First-principles data

CsKSr2STe2 (space group Cm); HSE; computed bandgap: 2.7 eV
In3BiTe (space group P21/m), (010) surface, 4.7 Å film; HSE; computed bandgap: 0.0 eV